Within HISS, interstitial O near the interface of HfO2 on Ge(001) (0.5 Å into the Ge from interface 1, the upper (001) face of Ge against HfO2, bonded to 2 Ge at charge +2, bonded to 1 Ge + 1 Hf at charge -2) (remark: one site in one model; a metastable level in HSE06; includes a wider rearrangement of the stack; not converged with the cell's size; the same calculation in HSE06 missed its lab check) is found to have a (+1/0) charge transition level above the Ge VBM of 0.22 eV.
Within DFT (r2SCAN), interstitial H near the interface of GeO2 on Ge(111) (2.9 Å into the Ge from interface 1, bonded to 1 Ge at charge +1, bonded to 1 Ge at charge -1) (remark: one site in one model; a metastable level in HSE06; its depth differs with its charge; the same calculation in HSE06 missed its lab check) is found to have a (+1/-1) charge transition level above the Ge VBM of 0.16 eV.
N incorporated in place of trivalent Ge (bonded to three Ge) near the interface of the SiO2/Ge(001) stack (1.0 Å into the Ge from interface 2) was studied in hybrid DFT (HSE06) (remark: one site in one model; one charge is only metastable; this method missed its lab check), where its (0/-1) charge transition level above the Ge VBM equals 0.70 eV and its (-1/-2) charge transition level above the Ge VBM equals 0.85 eV.